Simulation summary

compound & symmetry & case & method & remark & result \\
\hline
diamond cubic Si & - & complex formed by a substitutional S atom and a substitutional In atom ($\mathrm{S_{Si}}$–$\mathrm{In_{Si}}$), total magnetization (μB): 0 for q = +1, 1 for q = 0 & HISS & this method missed its lab check & transition level above valence band (+1/0) 1.24 eV; transition level below conduction band (+1/0) 0.18 eV \\
monoclinic HfO2 & P21/c & Ba on Hf's site next to F on O's site, on the O site with 3 Hf neighbours at a mean 2.08 Å, net spin 1 μB at charge 0 and 0 μB at charge -1 & DD-r²SCAN & one charge is never the lowest (negative U) & transition level above valence band (0/-1) 1.83 eV; transition level below conduction band (0/-1) 4.75 eV \\
corundum (Al$_2$O$_3$) & - & complex formed by interstitial H and Al-site Zn ($\mathrm{H_{i}}$–$\mathrm{Zn_{Al}}$), most stable configuration of each charge state & DD-r²SCAN & not checked against measurements & transition level above valence band (+2/+1) 1.43 eV; pressure coefficient of the transition level's height above the valence band (+2/+1) -14 meV/GPa; pressure coefficient of the transition level's depth below the conduction band (+2/+1) 64 meV/GPa \\
4H-SiC & - & complex formed by a missing Si atom and Si-site P ($\mathrm{V_{Si}}$–$\mathrm{P_{Si}}$), first defect on the hexagonal (h) and second on the cubic (k) Si site, net magnetic moment 2 μB when the charge is -1 and 1 μB when it is -2 & HISS & this method missed its lab check & transition level above valence band (-1/-2) 2.66 eV; transition level below conduction band (-1/-2) 1.02 eV \\